Simulation summary

According to r2SCAN meta-GGA, HfNb6P4 in P-6m2 (remark: doubtful: the cell is unstable against strain in DFT) has an elastic stiffness c11 of 203.8 GPa, an elastic stiffness c12 of 266.5 GPa, an elastic stiffness c13 of 144.8 GPa, an elastic stiffness c33 of 262.9 GPa and an elastic stiffness c44 of 83.10 GPa.

At the PET-OMAD-S (machine-learned potential) level, CdHg4STe4 in Imm2 shows a heat of formation of -0.20 eV/atom.

According to OFR2, CaNi3Si2 in P6/mmm (-2% equibiaxial strain in (10-10)) has a density of states N(E) averaged over approximately E_F ± 0.2 eV of 0.598 states/eV per atom.

According to r2SCAN meta-GGA, BaCu2O3 in Cmmm has a density of states N(E) averaged over approximately E_F ± 0.2 eV of 0.294 states/eV per atom.

At the DFT-LDA level, GaAlAsSb in P3m1 (at the lattice parameters of GaAlPSb) shows a calculated band gap of 0.00 eV.

At the r2SCAN meta-GGA level, Sr3MnN3 in P6_3/m (-1% equibiaxial strain in (0001)) shows a total magnetic moment per atom of 0.20 μ_B/atom.

According to r2SCAN meta-GGA, TaPt in Pm-3m has a calculated band gap of 0.00 eV. In experiments on TaPt (phase not stated), the band gap is 0 eV (a metal, no gap).

At the DFT-LDA level, CsSnS3 in P-1 (remark: doubtful: it includes the strain energy of another functional's geometry) shows a heat of formation of -0.91 eV/atom.

According to r2SCAN meta-GGA, Ti12HfIn3 in Imm2 (at a pressure of 1.5 GPa) has a density of states N(E) averaged over approximately E_F ± 0.4 eV of 1.069 states/eV per atom.

According to MACE-MPA-0 (machine-learned potential), Ag4Ga3 in I4mm has a V/N of 17.9 Å³ per atom.

According to LAK, K3Ca2F7 in I4/mmm has a calculated E_g^dir of 6.561 eV.

At the SOGGA level, PbAgTeF in P4/nmm shows an elastic stiffness c13 of 51.69 GPa, an elastic stiffness c33 of 65.04 GPa, an elastic stiffness c44 of 29.09 GPa, a VRH Poisson's ratio of 0.336, a polycrystalline longitudinal sound velocity of 3.205 km/s and a transverse sound velocity v_t of the polycrystalline aggregate of 1.594 km/s.